Calculated properties

1. aqueous [Bi(C₆H₆O₇)(H₂O)₅]⁺ ion, distorted dodecahedral, singlet, ligand bound by 1 alcohol OH and 2 carboxyl O, protonated at carboxyl O and coordinated alcohol O; ligand, in any protonation state: citrate: ωB97M-V/SMD//B3LYP-D4 with no outer waters Wiberg bond index between Bi and the carboxyl O of the ligand 0.39, bond order (Wiberg) between Bi and the ligand alcohol OH 0.22, minimum bismuth–water Wiberg bond index 0.15, max. WBI(Bi–OH2) 0.23